Computed values

rhombohedral VSeS in R-3m, no. 166 by r2SCAN+rVV10 -> average partial charge on vanadium by Bader partitioning 1.49 e, average partial charge on selenium by Bader partitioning -0.66 e, average partial charge on sulfur by Bader partitioning -0.83 e
Rb3OBr in Pm-3m by r2SCAN+rVV10 -> distance to the convex hull 24 meV/atom, cohesive energy (E_coh) 2.82 eV/atom, density 3.66 g/cm^3